* c-indium sesquioxide, Cr atom occupying an In lattice site (Cr_In), lowest-energy configuration for each charge state: HSE06 (remark: not checked against measurements) V_rel (q = +2, EF = VBM) -6.7 Å3, relaxation volume in charge state +2 with the Fermi level at the conduction band minimum 5.2 Å3
* monoclinic gallia, Mo atom occupying a Ga lattice site (Mo_Ga), lowest-energy configuration for each charge state: r2SCAN (remark: not checked against measurements) V_rel (q = +1, EF = VBM) 4.9 Å3, relaxation volume in charge state +1 with the Fermi level at the conduction band minimum 12.1 Å3
* RuAl (Pm-3m), P trapped at a vacancy of Ru, P next to 7 Ru and 4 Al, one Al atom moved from its own site to a site of Ru: r2SCAN (remark: rough, from a coarse k-mesh) defect relaxation volume 0.5 Å3
* nickel, Al on a lattice site (Al_Ni): RPBE (remark: this method missed its lab check) defect relaxation volume 1.7 Å3, formation energy sensitivity to equibiaxial tensile strain in the (111) plane, ∂E_form/∂ε -26 meV/%, strain coefficient of the formation energy for uniaxial stress along [100], tension positive -5 meV/%
* 4H-SiC (P63mc), Cd on Si's site, in its lowest form at each charge: r2SCAN (remark: not checked against measurements) Ω_rel at q = 0 10.3 Å3, rate of change of formation energy with (001) in-plane biaxial tensile strain at charge 0 -199 meV/%, ∂E_form/∂ε for [100] uniaxial loading with free lateral relaxation, tensile strain positive, charge 0 -80 meV/%
* zinc-blende InP (F-43m), interstitial Cl, in the lowest form on its migration path: PBEsol (remark: the same calculation in r2SCAN missed its lab check) V_rel (q = +1, EF = VBM) 24.8 Å3, relaxation volume in charge state +1 with the Fermi level at the conduction band minimum 37.6 Å3
* cubic Y2O3 (Ia-3), Mn on Y's site, in its lowest form at each charge: HSE06 (remark: not checked against measurements) V_rel (q = +1, EF = VBM) -17.9 Å3, relaxation volume in charge state +1 with the Fermi level at the conduction band minimum -13.3 Å3
* AuAl (P21/m), interstitial Al, Al-Al dumbbell on Al's site, oriented about ⟨010⟩, cell with β = 92°: r2SCAN Ω_rel (supercell size: 96 sites) 18.6 Å3, Bader charge on the interstitial Al atom 1.73 e
* indium gallium zinc oxide (P2/m, #10), Hg atom occupying a Ga lattice site (Hg_Ga), ordered cation distribution, stable (not metastable) configuration for each charge state: DD-r2SCAN (remark: not checked against measurements) V_rel (q = +1, EF = VBM) 11.0 Å3, relaxation volume in charge state +1 with the Fermi level at the conduction band minimum 14.7 Å3, ∂E^f/∂ε_biax, (001) plane, tensile ε > 0, q = +1, EF = VBM -125 meV/%, strain sensitivity of the charged-state formation energy at the VBM, q = +1, uniaxial tensile stress along [100], signed per unit tensile strain -49 meV/%
* rutile stannic oxide (P42/mnm, #136), Ag atom occupying a Sn lattice site (Ag_Sn), lowest-energy configuration for each charge state: DD-r2SCAN (remark: not checked against measurements) V_rel (q = -1, EF = VBM) 3.5 Å3, relaxation volume in charge state -1 with the Fermi level at the conduction band minimum -5.1 Å3
* gallium(III) arsenide, P interstitial (P_i), in the most stable geometry along its diffusion pathway: HSE06 (remark: the same calculation in r2SCAN missed its lab check) V_rel (q = -1, EF = VBM) 23.9 Å3, relaxation volume in charge state -1 with the Fermi level at the conduction band minimum 5.2 Å3
* zircon (ZrSiO4), complex formed by an O vacancy and an O vacancy (V_O–V_O), lowest-energy configuration for each charge state: r2SCAN (remark: not checked against measurements) V_rel (q = +4, EF = VBM) 5.4 Å3, relaxation volume in charge state +4 with the Fermi level at the conduction band minimum 23.1 Å3, ∂E^f/∂ε_biax, (001) plane, tensile ε > 0, q = +4, EF = VBM -118 meV/%, strain sensitivity of the charged-state formation energy at the VBM, q = +4, uniaxial tensile stress along [100], signed per unit tensile strain -56 meV/%
* titanium monosilicide (Pnma, #62), fluorine displaced off-center from the silicon lattice site: r2SCAN Ω_rel (supercell size: 192 sites) 0.2 Å3, separation between the defect atom and its nearest Ti neighbour 1.95 Å, F defect-atom offset from the site center, Δr 0.89 Å, Bader charge of the F defect atom -0.85 e
* alpha-quartz silicon dioxide (P3221, #154), Au interstitial (Au_i), in the most stable geometry along its diffusion pathway: r2SCAN (remark: a rival form or path lies close; not checked against measurements) V_rel (q = -1, EF = VBM) 46.3 Å3, relaxation volume in charge state -1 with the Fermi level at the conduction band minimum 31.4 Å3
* zinc-blende Si0.5Ge0.5, B atom occupying a Ge lattice site (B_Ge), atomically ordered alloy, global-minimum geometry for each charge state q: HSE06 (remark: not checked against measurements) V_rel (q = -1, EF = VBM) -22.4 Å3, relaxation volume in charge state -1 with the Fermi level at the conduction band minimum -19.6 Å3, ∂E^f/∂ε_biax, (001) plane, tensile ε > 0, q = -1, EF = VBM 154 meV/%, strain sensitivity of the charged-state formation energy at the VBM, q = -1, uniaxial tensile stress along [110], signed per unit tensile strain 74 meV/%
* wurtzite AlN (P63mc), Ga on Al's site next to a vacancy of N, in its lowest form at each charge: HSE06 (remark: not checked against measurements) V_rel (q = +1, EF = VBM) 0.8 Å3, relaxation volume in charge state +1 with the Fermi level at the conduction band minimum 7.8 Å3, ∂E^f/∂ε_biax, (001) plane, tensile ε > 0, q = +1, EF = VBM 100 meV/%, dE_f/dε for uniaxial stress ∥ [100] (ε > 0 in tension, q = +1, EF = E_VBM, min. over orientations) 23 meV/%, max. dE_f/dε over orientations (uniaxial stress ∥ [100], tensile ε > 0, q = +1, EF = E_VBM) 41 meV/%